[r2SCAN] sphalerite (ZnS), Zn vacancy paired with a Zn vacancy, charge -2, atom: Zn with 3 S at 2.25 to 2.28 Å, 4.1 Å from the defect: net Bader charge on Zn in the ground state = 0.91 e, change in Zn Bader charge relative to the perfect crystal = -0.03 e
[r2SCAN+rVV10] orthorhombic (Pca2_1) Hf0.5Zr0.5O2(001) ferroelectric capacitor with V(111) electrodes at zero bias, 8 cation planes thick, ordered alloy, bcc V strained to fit the film, abrupt single-domain model, polarization counted from cubic fluorite, at the interface that the polarization points toward (remark: not checked against measurements; an electrode reconstructed; the film reconstructed here): height of the first electrode layer above the film's outermost cations = 2.08 Å, interface-plane rumpling on the electrode side = 0.39 Å, Bader charge per unit area of the electrode half nearer the interface = 2.14 e/nm², average net Bader charge of the outermost O in the film = -1.34 e, greatest out-of-plane protrusion of the film's O atoms past its interfacial cation layer = 1.57 Å
[r2SCAN+rVV10] WCl5 adsorbed on bare Ti(0001), coverage 0.84 per nm², intact (remark: the slab's magnetism is unchecked; the slab's magnetism is probably much exaggerated; at best metastable, as a reacted form is lower in r2SCAN+rVV10): deformation energy of the surface = 0.51 eV, distortion energy of the adsorbate, E_dist,ads = 3.34 eV, adsorbate-surface interaction energy E_int at the adsorbed geometry = -11.87 eV, non-local van der Waals contribution to the adsorption energy = -0.77 eV, adsorption-induced change in zero-point energy = 0.02 eV, highest adsorbate harmonic frequency = 315 cm⁻¹
[HSE06] zinc-blende InP (F-43m), Be on In's site next to a vacancy of P, in its lowest form at each charge: algebraically smallest eigenvalue of Pij, the elastic dipole tensor, in the 0 charge state (positive if the crystal expands) = -19.3 eV, second-largest principal component of the elastic dipole tensor for charge state 0 (positive if the defect expands the lattice) = -12.4 eV, P1 in the 0 charge state (elastic dipole principal values ordered P1 ≥ P2 ≥ P3, positive for dilatation of the crystal) = -5.2 eV
[r2SCAN ΔSCF on r2SCAN+rVV10 geometries] hydroxylated (1-102)-oriented α-Al2O3 slab with 4.1 singly coordinated and 4.1 bridging OH groups per nm², O atom (bonded to C, and to Al of the surface) of intact adsorbed acetylacetone (enol), adsorption density 0.82 nm⁻² (remark: not checked against measurements; at best metastable, as a reacted form is lower): O 1s core-electron binding energy (CEBE) shift referenced to O attached to C in an isolated Hacac molecule = 0.05 eV, initial-state part of the O 1s shift (relative to O bonded to C in gaseous Hacac) = 1.01 eV, screening contribution to the O 1s CLS vs. O bonded to C in gas-phase acacH = -0.96 eV
[rev-vdW-DF2//r2SCAN+rVV10] EtOH adsorbed on AlN(0001), with three F for every four top Al atoms, molecular adsorption, coverage 1.00 nm⁻² (remark: not checked against measurements; the slab has an unscreened polarization field; a bond of the surface opens): ΔE_ads (negative means binding) = -2.32 eV
[r2SCAN] diamond cubic Si, substitutional Zn paired with substitutional Sn, charge-state-specific ground-state geometry (remark: the spin is unsure): (0/1-) CTL above the VBM = 0.28 eV, pressure coefficient of the (0/-1) transition level relative to the valence band maximum = 2 meV/GPa, pressure derivative of the (0/-1) level depth below the conduction-band minimum = -20 meV/GPa
[r2SCAN] Ir (Fm-3m, cubic), vacancy-mediated migration of Sb, substitutional on the Ir site, paired with V_Ir (remark: this method missed its lab check on differences between solutes): diffusion activation energy at the equilibrium vacancy concentration = 3.74 eV, activation energy of diffusion at a fixed vacancy concentration = 2.08 eV